Calculated properties

1. MgAlIn2 (space group I-4m2), under biaxial strain of -1.5% in the (001) plane: DFT (r2SCAN) N(E) within ~0.2 eV of E_F 0.372 states/eV per atom, Fermi-surface average of v_F 13.53 10⁵ m/s, average in-plane normal stress (+ tensile, − compressive) -1.001 GPa
2. W5Mo4 (space group I4/mmm), -2% biaxial strain in the (100) plane: DFT (r2SCAN) N(E) within ~0.2 eV of E_F 0.464 states/eV per atom, strain energy 24.42 meV per atom, average in-plane normal stress (+ tensile, − compressive) -12.60 GPa
3. TaWMoP3 (space group Cm): DFT (r2SCAN) N(E) within ~0.2 eV of E_F 0.482 states/eV per atom, ħω_p (directional average) 4.754 eV, direction-averaged ρλ 11.54 10⁻¹⁶ Ω m²
4. Co2NiZnN (space group P4/mmm): DFT (PBEsol) N(E) within ~0.2 eV of E_F 0.935 states/eV per atom, spin polarisation near the Fermi level -4.70 %, Voigt–Reuss–Hill shear modulus 87.69 GPa, Hill-averaged Young's modulus 232.9 GPa, C11 381.8 GPa, C12 139.0 GPa
5. Y2Ir3Ga (space group R-3m): HISS N(E) within ~0.2 eV of E_F 0.383 states/eV per atom
6. Zr2BTe (space group R-3m): LDA (VWN) N(E) within ~0.2 eV of E_F 0.469 states/eV per atom, Fermi-surface average of v_F 4.645 10⁵ m/s
7. TiWSSe3 (space group P3m1): rev-vdW-DF2 N(E) within ~0.2 eV of E_F 0.294 states/eV per atom
8. Sr2NbO4 (space group I4/mmm): OFR2 N(E) within ~0.2 eV of E_F 0.413 states/eV per atom